Formula & Case & Theory & Remark & Result \\
\hline
2H-MoSe2 (P63/mmc) with V on 3.12% of the Mo sites (5.0×10²⁰ cm⁻³) & bulk layered crystal, periodic array of neutral dopants, at the undoped r2SCAN+rVV10 lattice, no spin-orbit coupling & TASK on r2SCAN+rVV10 geometries & the same calculation in HSE06 missed its lab check & c-axis optical mass m*$_{opt}$ (undoped host, rigid bands, same hole concentration) 1.30 mₑ; m*$_{opt}$ ⊥ c (rigid-band model of the undoped host at the same hole density) 0.833 mₑ \\
2H-phase MoTe$_{2}$ (P63/mmc) with 12.5% substitution of Nb for Mo (dopant density 1.6×10²¹ cm⁻³) & neutral dopants periodically arranged in the layered bulk, cell fixed to the undoped r2SCAN+rVV10 one, spin-orbit interaction omitted & TASK on r2SCAN+rVV10 geometries & the same calculation in HSE06 missed its lab check & c-axis optical mass m*$_{opt}$ (undoped host, rigid bands, same hole concentration) 2.56 mₑ; m*$_{opt}$ ⊥ c (rigid-band model of the undoped host at the same hole density) 1.01 mₑ \\
beryllium-doped P6₃mc GaN with 1.39% substitution on the gallium sublattice (6.1×10²⁰ dopant atoms/cm³) & periodic dopants in charge state q = 0, undoped lattice parameters from r2SCAN, w/o SOC & r2SCAN & the same calculation in HSE06 missed its lab check & c-axis optical mass m*$_{opt}$ (undoped host, rigid bands, same hole concentration) 1.53 mₑ; m*$_{opt}$ ⊥ c (rigid-band model of the undoped host at the same hole density) 1.45 mₑ \\
Si$_{3}$Ge in the P-4m2 structure with 4.17% Bi occupancy of the Si sublattice (1.5×10²¹ cm⁻³) & ordered alloy, periodic array of neutral dopants, site beside 2 Si and 2 Ge, at the undoped r2SCAN lattice, site symmetry mm2, no spin-orbit coupling & LAK on r2SCAN geometries & the same calculation in HSE06 missed its lab check; another form is close in energy, and other methods may prefer it & c-axis electron conductivity mass of the pristine host under equivalent rigid-band n-type doping 0.508 mₑ; in-plane (⊥ c) electron optical mass for the rigid-band host at equal carrier concentration 0.457 mₑ \\
4H-SiC:P (P63mc, 1.56% of Si sites, [P] = 7.6×10²⁰ cm⁻³) & periodically repeated neutral dopants, k site coordinated by 4 C, r2SCAN lattice constants of the pristine host, site symmetry 3m, no SOC & r2SCAN & the same calculation in HSE06 missed its lab check; another form is close in energy, and other methods may prefer it & c-axis electron conductivity mass of the pristine host under equivalent rigid-band n-type doping 0.556 mₑ; in-plane (⊥ c) electron optical mass for the rigid-band host at equal carrier concentration 0.375 mₑ \\
InGaZnO$_{4}$:Si (R3m, 11.1% substitution on the Zn site, [Si] = 1.4×10²¹ cm⁻³) & Ga and Zn ordered into separate layers, periodic impurities in the neutral charge state, lattice vectors from r2SCAN before doping, SOC off & LAK on r2SCAN geometries & the same calculation in HSE06 missed its lab check & c-axis electron conductivity mass of the pristine host under equivalent rigid-band n-type doping 0.957 mₑ; in-plane (⊥ c) electron optical mass for the rigid-band host at equal carrier concentration 0.535 mₑ \\
molybdenum-doped P6₃mc ZnO with 2.08% substitution on the zinc sublattice (8.8×10²⁰ dopant atoms/cm³) & periodic dopants in charge state q = 0, undoped lattice parameters from r2SCAN, w/o SOC & LAK on r2SCAN geometries & the same calculation in HSE06 missed its lab check & c-axis electron conductivity mass of the pristine host under equivalent rigid-band n-type doping 0.508 mₑ; in-plane (⊥ c) electron optical mass for the rigid-band host at equal carrier concentration 0.526 mₑ \\
Cl-doped SnO$_{2}$ (P42/mnm, 2.08% of O sites substituted, 1.1×10²¹ cm⁻³) & periodically arranged neutral dopants, cell fixed to the undoped r2SCAN one, site point group mm2, spin-orbit interaction omitted & LAK on r2SCAN geometries & the same calculation in HSE06 missed its lab check; another form is close in energy, and other methods may prefer it & c-axis electron conductivity mass of the pristine host under equivalent rigid-band n-type doping 0.358 mₑ; in-plane (⊥ c) electron optical mass for the rigid-band host at equal carrier concentration 0.439 mₑ \\
As-doped SnO$_{2}$ (P42/mnm, 4.17% of Sn sites substituted, 1.1×10²¹ cm⁻³) & periodic dopants in charge state q = 0, undoped lattice parameters from r2SCAN, w/o SOC & r2SCAN & the same calculation in HSE06 missed its lab check & c-axis electron conductivity mass of the pristine host under equivalent rigid-band n-type doping 0.356 mₑ; in-plane (⊥ c) electron optical mass for the rigid-band host at equal carrier concentration 0.435 mₑ \\
InGaZnO$_{4}$:Ti (R3m, 11.1% substitution on the Zn site, [Ti] = 1.4×10²¹ cm⁻³) & Ga and Zn ordered into separate layers, periodic impurities in the neutral charge state, lattice vectors from r2SCAN before doping, SOC off & r2SCAN & the same calculation in HSE06 missed its lab check; dopant states pin the Fermi level, so the carrier count is an estimate & c-axis electron conductivity mass of the pristine host under equivalent rigid-band n-type doping 0.649 mₑ; in-plane (⊥ c) electron optical mass for the rigid-band host at equal carrier concentration 0.463 mₑ \\
ZnO (hexagonal, P63mc) with 2.78% Ti occupancy on the Zn site (1.2×10²¹ cm⁻³) & periodic dopants in charge state q = 0, undoped lattice parameters from r2SCAN, w/o SOC & r2SCAN & the same calculation in HSE06 missed its lab check & c-axis electron conductivity mass of the pristine host under equivalent rigid-band n-type doping 0.551 mₑ; in-plane (⊥ c) electron optical mass for the rigid-band host at equal carrier concentration 0.573 mₑ \\
Nb-doped 2H-MoSe$_{2}$ (P63/mmc) with 2% of Mo sites substituted (3.2×10²⁰ cm⁻³) & neutral dopants periodically arranged in the layered bulk, cell fixed to the undoped r2SCAN+rVV10 one, spin-orbit interaction omitted & r2SCAN on r2SCAN+rVV10 geometries & the same calculation in HSE06 missed its lab check & c-axis optical mass m*$_{opt}$ (undoped host, rigid bands, same hole concentration) 1.24 mₑ; m*$_{opt}$ ⊥ c (rigid-band model of the undoped host at the same hole density) 0.864 mₑ \\
InGaZnO4 (R3m) with Zr on 4% of the Ga sites (4.9×10²⁰ cm⁻³) & crystal with Ga and Zn in separate layers, periodic array of neutral dopants, at the undoped r2SCAN lattice, no spin-orbit coupling & TASK on r2SCAN geometries & the same calculation in HSE06 missed its lab check & c-axis electron conductivity mass of the pristine host under equivalent rigid-band n-type doping 0.376 mₑ; in-plane (⊥ c) electron optical mass for the rigid-band host at equal carrier concentration 0.366 mₑ \\
2H-WS2 (P63/mmc) with V on 4.17% of the W sites (7.7×10²⁰ cm⁻³) & bulk layered crystal, periodic array of neutral dopants, at the undoped r2SCAN+rVV10 lattice, no spin-orbit coupling & TASK on r2SCAN+rVV10 geometries & the same calculation in HSE06 missed its lab check & c-axis optical mass m*$_{opt}$ (undoped host, rigid bands, same hole concentration) 0.923 mₑ; m*$_{opt}$ ⊥ c (rigid-band model of the undoped host at the same hole density) 0.698 mₑ \\
2H-phase WSe$_{2}$ (P63/mmc) with 6.25% substitution of As for Se (dopant density 2.0×10²¹ cm⁻³) & neutral dopants periodically arranged in the layered bulk, cell fixed to the undoped r2SCAN+rVV10 one, spin-orbit interaction omitted & TASK on r2SCAN+rVV10 geometries & the same calculation in HSE06 missed its lab check & c-axis optical mass m*$_{opt}$ (undoped host, rigid bands, same hole concentration) 1.58 mₑ; m*$_{opt}$ ⊥ c (rigid-band model of the undoped host at the same hole density) 0.708 mₑ \\
GaN (hexagonal, P63mc) with 6.25% Si occupancy on the Ga site (2.7×10²¹ cm⁻³) & periodic dopants in charge state q = 0, undoped lattice parameters from r2SCAN, w/o SOC & LAK on r2SCAN geometries & the same calculation in HSE06 missed its lab check & c-axis electron conductivity mass of the pristine host under equivalent rigid-band n-type doping 0.583 mₑ; in-plane (⊥ c) electron optical mass for the rigid-band host at equal carrier concentration 0.649 mₑ \\
Al-doped 4H-SiC (P6₃mc, 1.3×10²¹ cm⁻³, 2.78% of Si sites substituted) & neutral dopants periodically arranged on hexagonal sites (4 C neighbors, symmetry 3m), undoped lattice constants from r2SCAN, SOC omitted & r2SCAN & the same calculation in HSE06 missed its lab check; another form is close in energy, and other methods may prefer it & c-axis optical mass m*$_{opt}$ (undoped host, rigid bands, same hole concentration) 0.988 mₑ; m*$_{opt}$ ⊥ c (rigid-band model of the undoped host at the same hole density) 1.11 mₑ \\
ZnO (P63mc) with In on 6.25% of the Zn sites (2.6×10²¹ cm⁻³) & periodic array of neutral dopants, at the undoped r2SCAN lattice, no spin-orbit coupling & LAK on r2SCAN geometries & the same calculation in HSE06 missed its lab check & c-axis electron conductivity mass of the pristine host under equivalent rigid-band n-type doping 0.567 mₑ; in-plane (⊥ c) electron optical mass for the rigid-band host at equal carrier concentration 0.586 mₑ \\
InGaZnO$_{4}$:Si (R3m, 25% substitution on the In site, [Si] = 3.1×10²¹ cm⁻³) & Ga and Zn ordered into separate layers, periodic impurities in the neutral charge state, lattice vectors from r2SCAN before doping, SOC off & TASK on r2SCAN geometries & the same calculation in HSE06 missed its lab check & c-axis electron conductivity mass of the pristine host under equivalent rigid-band n-type doping 1.07 mₑ; in-plane (⊥ c) electron optical mass for the rigid-band host at equal carrier concentration 0.549 mₑ \\
magnesium-doped P6₃mc GaN with 2.08% substitution on the gallium sublattice (9.2×10²⁰ dopant atoms/cm³) & periodic dopants in charge state q = 0, undoped lattice parameters from r2SCAN, w/o SOC & r2SCAN & the same calculation in HSE06 missed its lab check & c-axis optical mass m*$_{opt}$ (undoped host, rigid bands, same hole concentration) 1.48 mₑ; m*$_{opt}$ ⊥ c (rigid-band model of the undoped host at the same hole density) 1.44 mₑ \\
Ta-substituted SnO$_{2}$ (P42/mnm, 2.08% of the Sn sublattice, dopant concentration 5.7×10²⁰ cm⁻³) & periodic dopants in charge state q = 0, undoped lattice parameters from r2SCAN, w/o SOC & TASK on r2SCAN geometries & the same calculation in HSE06 missed its lab check & c-axis electron conductivity mass of the pristine host under equivalent rigid-band n-type doping 0.317 mₑ; in-plane (⊥ c) electron optical mass for the rigid-band host at equal carrier concentration 0.383 mₑ \\
4H-SiC (P63mc) with P on 2.08% of the Si sites (1.0×10²¹ cm⁻³) & periodic array of neutral dopants, site beside 4 C (quasi-cubic), at the undoped r2SCAN lattice, site symmetry 3m, no spin-orbit coupling & TASK on r2SCAN geometries & the same calculation in HSE06 missed its lab check; another form is close in energy, and other methods may prefer it & c-axis electron conductivity mass of the pristine host under equivalent rigid-band n-type doping 0.554 mₑ; in-plane (⊥ c) electron optical mass for the rigid-band host at equal carrier concentration 0.371 mₑ \\
2H-MoSe2 (P63/mmc) with Re on 3.12% of the Mo sites (5.0×10²⁰ cm⁻³) & bulk layered crystal, periodic array of neutral dopants, at the undoped r2SCAN+rVV10 lattice, no spin-orbit coupling & LAK on r2SCAN+rVV10 geometries & the same calculation in HSE06 missed its lab check & c-axis electron conductivity mass of the pristine host under equivalent rigid-band n-type doping 0.600 mₑ; in-plane (⊥ c) electron optical mass for the rigid-band host at equal carrier concentration 0.708 mₑ \\
SnO2 (P42/mnm) with W on 3.12% of the Sn sites (8.6×10²⁰ cm⁻³) & periodic array of neutral dopants, at the undoped r2SCAN lattice, no spin-orbit coupling & r2SCAN & the same calculation in HSE06 missed its lab check & c-axis electron conductivity mass of the pristine host under equivalent rigid-band n-type doping 0.332 mₑ; in-plane (⊥ c) electron optical mass for the rigid-band host at equal carrier concentration 0.405 mₑ \\